[r2SCAN meta-GGA] Nb2V3Ge (space group R-3m): net moment = 0.0 μB/atom
[HSEsol] TiLi₃KS₄ (space group P4̄3m): net moment = 0.0 μB/atom